DFT results

Q: What does vdW-DF2 give for the (110) surface of Lu2Ge2O7 (C2/m) (5.4 Å film)?
A: The ionization energy is 6.9 eV.